At the r2SCAN level, Ca2Ag2SeTeF2 [P4mm] (at the lattice parameters of Sr2Ag2SeTeF2) (remark: without LO-TO splitting) shows a highest zone-center phonon frequency of 263 cm-1.